Simulation summary

Cs5I4Br in I4/m, no. 87 was studied in HSE06 hybrid DFT, where its calculated Eg^dir equals 4.87 eV, its ρ equals 3.59 g cm⁻³ and its decomposition energy (negative if stable) equals 5 meV atom⁻¹.

Within HSE06 hybrid DFT, MgBe4CN2 in R-3m, no. 166 is found to have a calculated Eg^dir of 5.31 eV.

CdSeO4·H2O in P21/c, no. 14 was studied in r2SCAN meta-GGA, where its calculated Eg^dir equals 3.44 eV.

Within DFT (PBE), SrHfN2 in P4/nmm, no. 129 is found to have a calculated Eg^dir of 1.56 eV.